An O atom (neighbours Ga at 1.86 Å (which has 4 O), Zn at 1.96 Å (5 O), In at 2.22 Å (6 O), In at 2.30 Å (5 O); 1.55 Å from the defect) at an O vacancy (charge +2; the missing O was bonded to 3 In and 1 Zn; nearest metals In at 1.8 Å, Zn at 2.2 Å, In at 2.4 Å, In at 2.6 Å and Zn at 3.3 Å) in amorphous InGaZnO4 quenched at 270 K/ps was studied in HSE06 on r²SCAN geometries (remark: such values missed their lab check; a learned potential made the glass; includes a lasting rearrangement of the glass; the sign means little, as η is near 1), where its C_Q(¹⁷O) equals -2.05 MHz and its electric field gradient asymmetry parameter equals 0.90.